Computed values

- P in-diffusion at Co/Si-terminated CoSi<sub>2</sub>(110), 1.2 P atoms/nm², from its most stable site on the surface to that up to 2.15 Å deep: rev-vdW-DF2 + harmonic transition-state theory (remark: not checked against measurements; the saddle leads to a state with a displaced host atom) decimal logarithm of the rate constant k in reciprocal seconds at 200 °C -23.6, decimal logarithm of the rate constant k in reciprocal seconds at 300 °C -17.3, decimal logarithm of the rate constant k in reciprocal seconds at 400 °C -12.9
- the gas-phase dissociation Zr(OMe)4(OMe2)⁺ → Zr(OMe)4⁺ + Me2O: ωB97M-V//ωB97X-D3(BJ) (remark: not checked against measurements) dissociation energy (T = 0 K) 1.38 eV
- tetragonal TaAs (tantalum arsenide) (space group No. 109), suspended 1.86 nm diameter [100]-oriented nanowire, 54 atoms per repeat, as Ta27As27: PBEsol on rescaled r2SCAN geometries (remark: partly reconstructed from the ideal cut) Fermi-level DOS per atom 0.531 states/(eV atom)
- gaseous SeMe(SH), name: methyl(sulfanyl)selenium: binary-encounter-Bethe (BEB) theory on G0W0 levels//ωB97X-D3(BJ) (remark: not checked against measurements) electron collisional ionisation rate coefficient in a Maxwellian plasma with kT_e = 2 eV 5.8e-16 m³/s, electron collisional ionisation rate coefficient in a Maxwellian plasma with kT_e = 3 eV 4e-15 m³/s, electron collisional ionisation rate coefficient in a Maxwellian plasma with kT_e = 5 eV 2.2e-14 m³/s, electron collisional ionisation rate coefficient in a Maxwellian plasma with kT_e = 10 eV 1e-13 m³/s